Calculated properties

DFT-LDA run on (100) GaAl₂As₃ surface (space group I4̄m2, tetragonal), 8.0 Å film (remark: doubtful: it includes the strain energy of another functional's geometry) finished: surface formation energy = 0.88 J m⁻²
PBE+D3(BJ) run on NbSeTe (space group P63mc), sheet, 5 layers (remark: doubtful) finished: work function Φ = 5.24 eV
HSE06@PBE run on ringwoodite (dimagnesium silicate), neutral vacant silicon site (VSi), 28-atom cell finished: calculated widest DOS gap near the Fermi level EF = 5.118 eV, calculated energy separation between the highest filled and lowest empty states = 5.118 eV [experiment: undoped Mg2SiO4 (forsterite, olivine, Pnma): band gap = 8.8 eV (approximate)]
GGA-PBE run on Zr₄CN₃ (space group Pm3̄m, cubic) finished: theoretical density = 7.040 g/cc, mean nearest-neighbour distance = 2.312 Å, a = 4.623 Å, average bond length from N to its 6 closest atoms = 2.312 Å, average bond length from C to its 6 closest atoms = 2.312 Å
GGA-PBE run on wulfenite (lead(II) molybdate), (001) slab, 12.0 Å film finished: ionisation energy = 6.96 eV
GGA-PBEsol run on (110) B2 CoFe surface (space group Pm3̄m, cubic), 9.9 Å film finished: surface formation energy = 2.66 J m⁻²
PW91 run on (010) AuCuSn₈ surface (space group C222, orthorhombic), 17.4 Å film (remark: doubtful) finished: density of states N(E) averaged over approximately EF ± 0.2 eV = 0.492 states/eV per atom
DFT-LDA run on (010) In₃Ga₂P₃As₂ surface (space group Imm2, orthorhombic), 6.1 Å film finished: mean nearest-neighbour distance = 2.449 Å, slab thickness d between the centres of the outermost atoms = 4.660 Å, smallest interatomic separation = 2.340 Å